{"formula": "MnReAl10", "sg": "Imm2, #44", "xc": "r²SCAN+rVV10", "energy relative to the composition-weighted average of MnAl5 and ReAl5 in their P-62m forms [meV/atom]": 4.314}
{"formula": "Sr2RuGa", "sg": "R3m, #160", "case": "at a pressure of 1.5 GPa", "xc": "PET-OMAD-S (machine-learned potential)", "volume per atom [Å3/atom]": 29.9}
{"formula": "KNi2Se2", "sg": "I4/mmm, #139", "case": "at a pressure of 12 GPa", "xc": "LDA", "electronic DOS in a window of about ±0.2 eV centered on the Fermi energy [states/eV per atom]": 0.912}
{"formula": "ZrSi2", "sg": "P6222, #180", "xc": "HSE12s", "calculated band gap Eg [eV]": 0.00, "expt.": "ZrSi2 (phase not stated): band gap = 0 eV (metallic, no gap)"}
{"formula": "MoPt3", "sg": "Pmmm", "xc": "HSE06", "lowest q = 0 optical phonon frequency ν_opt (minus sign if imaginary) [cm-1]": 92.47}
{"formula": "Sr5MgSe5S", "sg": "Cm, #8", "xc": "PBEsol", "polycrystalline longitudinal elastic wave velocity vl [km s⁻¹]": 4.435, "vt (polycrystal) [km s⁻¹]": 2.577, "ΘD (elastic) [K]": 281.4}
{"formula": "H5NI2", "sg": "Imm2, #44", "xc": "rVV10", "lowest q = 0 optical phonon frequency ν_opt (minus sign if imaginary) [cm-1]": 54.11}
{"formula": "antiperovskite Ca3SnO", "sg": "Pm-3m", "case": "+0.75% biaxial strain in the (111) plane", "xc": "r2SCAN", "calculated band gap Eg [eV]": 0.16}